DFT results

Formula, System, Theory, Co-S distance [Å]
gaseous CoS⁺, "quintet, cation of: cobalt monosulfide", ωB97X-D3(BJ), 2.050